Calculated properties

Crystal & Method & Remark & Result \\
\hline
amorphous Si80H20 at 2.196 g/cm³ & r2SCAN+rVV10 & a learned potential made the glass & Young's modulus 96.060 GPa; mean bond length 2.342 Å; formation energy 0.232 eV/atom; pressure 1.971 GPa \\
zirconium-tungsten amorphous alloy (61 at.% Zr and 39 at.% W) & r2SCAN meta-GGA & a learned potential made the glass; some cells are partly ordered; this method failed its lab check & total thermal conductivity (100 K) 2.10 W/(m K); total thermal conductivity (150 K) 2.98 W/(m K); total thermal conductivity (200 K) 3.84 W/(m K); total thermal conductivity (250 K) 4.69 W/(m K); total thermal conductivity (400 K) 7.28 W/(m K); total thermal conductivity (500 K) 9.03 W/(m K) \\